DFT results

Task: estimate the r2SCAN meta-GGA result for YCu7O12 (Im-3) (at 600 K).
Answer: percent of heat-carrying phonon scattering due to four-phonon processes 9 and Wigner coherence term as a percentage of total κ_L 12